PET-OMAD-S (machine-learned potential) gives ZrTi2AgN (P4/mmm) an elastic constant C44 of 63.32 GPa, a Poisson's ratio (Hill average) of 0.296, a longitudinal speed of sound in a polycrystal of 6.143 km/s, a transverse speed of sound in a polycrystal of 3.309 km/s and an elastic Debye temperature of 446.7 K.